First-principles data

compound	case	functional	remark	log10(k_des/s⁻¹) at 200 °C	log10(k_des/s⁻¹) at 300 °C	log10(k_des/s⁻¹) at 400 °C
CH3C(CH3)NH adsorbed on Co/Si-terminated CoSi(100)	-	detailed balance with unit sticking on r2SCAN+rVV10//rev-vdW-DF2	the same calculation in rev-vdW-DF2 missed its lab check on binding energies; the slab's lower magnetic state isn't used	-1.5	2.0	4.4
Rh(EtCp)(chd) adsorbed on Rh(111)	chd: 1,3-cyclohexadiene	detailed balance with unit sticking on rev-vdW-DF2	this method missed its lab check on binding energies	1.8	4.5	6.4
adsorbed SiF2 on Si–Ti-terminated C54-TiSi2(131) (lattice constants ordered a < b < c)	-	detailed balance with unit sticking on r2SCAN+rVV10//rev-vdW-DF2	the same calculation in rev-vdW-DF2 missed its lab check on binding energies	-13.8	-8.4	-4.7
CH2CNH adsorbed on Si-terminated CoSi2(111)	-	detailed balance with unit sticking on rev-vdW-DF2	this method missed its lab check on binding energies	-4.0	-0.1	2.6